DFT results

compound, case, functional, remark, quadrupole coupling C_Q of ⁷¹Ga [MHz]
amorphous Ga-Zn oxide (Ga:Zn = 5:1), "Ga atom (bonded to 4 O; to 5 O without the defect; 3.18 Å from the defect) at an O vacancy holding two H (charge +2; as one H on metal and a hydroxyl; the missing O was bonded to 3 Ga; nearest metals Ga at 1.6 Å, Ga at 2.6 Å, Ga at 3.0 Å, Ga at 3.3 Å and Ga at 3.3 Å)", HSE06 on r2SCAN geometries, such values missed their lab check; a learned potential made the glass, -20.0
amorphous indium gallium zinc oxide with an atomic ratio of In:Ga:Zn = 1:3:2, "Ga atom (bonded to 5 O; to 4 O without the defect; 2.67 Å from the defect) at interstitial H (charge -1; as a hydroxyl; nearest metals Ga at 2.4 Å, Ga at 2.7 Å, Ga at 2.7 Å, Zn at 2.7 Å and Zn at 2.7 Å)", LAK on r2SCAN geometries, "such values missed their lab check; a learned potential made the glass; metals trap two of the electrons, and in HSE06 such forms are almost never as stable as charge +1; includes a lasting rearrangement of the glass", 19.1